DFT results

Within HSE06, Cd3Hg3S3TeSe2 (P31m) (remark: doubtful: it includes the strain energy of another functional's geometry) is found to have an excess enthalpy over a mechanical mixture of P3m1 CdHgSSe and P3m1 CdHgSTe of -0.593 meV/atom.